DFT results

monoclinic ZrO₂, Ru_Zr center, net magnetization 2 μB (q = 0), 1 μB (q = -1) / DD-r2SCAN (remark: the host also self-traps holes; such values missed their lab check) / free-to-bound emission linewidth at 0 K (hole capture in charge state -1) 0.53 eV
monoclinic HfO₂, Cᵢ center, spin state with total moment 0 μB for defect charge 0 and 1 μB for defect charge -1, metastable form of the defect at charge -1 / DD-r2SCAN (remark: a lower electronic state was found; one charge is never the lowest (negative U); the host also self-traps holes; such values missed their lab check) / free-to-bound emission linewidth at 0 K (hole capture in charge state -1) 0.60 eV
CuAu-I ordered InGaAs2 [P-4m2], Pt on Ga's site, net spin 1 μB at charge 0 and 0 μB at charge -1 / DD-r2SCAN (remark: such values missed their lab check) / free-to-bound emission linewidth at 0 K (hole capture in charge state -1) 0.10 eV
wurtzite GaN [P63mc], Sc on Ga's site next to a vacancy of Ga, net spin 3 μB at charge 0 and 2 μB at charge -1 / hybrid DFT (HSE06) (remark: the spin is unsure; such values missed their lab check) / full width at half maximum of the emission band at 0 K for electron capture at charge 0 0.32 eV / free-to-bound emission linewidth at 0 K (hole capture in charge state -1) 0.33 eV
diamond (C), Be_C center, net magnetization 1 μB (q = -1), 0 μB (q = -2) / hybrid DFT (HSE06) (remark: such values missed their lab check) / full width at half maximum of the emission band at 0 K for electron capture at charge -1 0.49 eV / free-to-bound emission linewidth at 0 K (hole capture in charge state -2) 0.44 eV
diamond cubic Si [Fd-3m], nearest-neighbor Ag_Si–Hᵢ pair, net magnetization 1 μB (q = -1), 0 μB (q = -2) / HISS (remark: this level is far from its measurements; such values missed their lab check) / free-to-bound emission linewidth at 0 K (hole capture in charge state -2) 0.12 eV
diamond-cubic Ge [Fd-3m], Sn on Ge's site next to interstitial H, net spin 1 μB at charge 0 and 0 μB at charge -1 / HISS (remark: one charge is never the lowest (negative U); such values missed their lab check) / full width at half maximum of the emission band at 0 K for electron capture at charge 0 0.10 eV / free-to-bound emission linewidth at 0 K (hole capture in charge state -1) 0.09 eV
low quartz (SiO₂), Al_Si center, net magnetization 2 μB (q = +1), 1 μB (q = 0) / DD-r2SCAN (remark: such values missed their lab check) / full width at half maximum of the emission band at 0 K for electron capture at charge +1 0.78 eV
zinc-blende Si₀.₅Ge₀.₅, Ni_Si center, chemically ordered alloy, total spin moment of 2 μ_B in the 0 charge state and 1 μ_B in the -1 charge state / DD-r2SCAN (remark: the same atoms are lower as another defect; the spin is unsure; such values missed their lab check) / free-to-bound emission linewidth at 0 K (hole capture in charge state -1) 0.10 eV
β-Si₃N₄ [P6₃/m], nearest-neighbor C_Si–Hᵢ pair, spin state with total moment 1 μB for defect charge 0 and 0 μB for defect charge -1, metastable form of the defect at charge -1 / DFT (r2SCAN) (remark: one charge is never the lowest (negative U); it has rearranged away from the named sites; such values missed their lab check) / free-to-bound emission linewidth at 0 K (hole capture in charge state -1) 0.57 eV
wurtzite AlN [P6₃mc], Sn_Al center, net magnetization 1 μB (q = 0), 0 μB (q = -1) / DFT (r2SCAN) (remark: one charge is never the lowest (negative U); such values missed their lab check) / free-to-bound emission linewidth at 0 K (hole capture in charge state -1) 0.50 eV
4H-SiC, nearest-neighbor Hᵢ–Nᵢ pair, net magnetization 1 μB (q = +1), 0 μB (q = 0) / DD-r2SCAN (remark: such values missed their lab check) / full width at half maximum of the emission band at 0 K for electron capture at charge +1 0.51 eV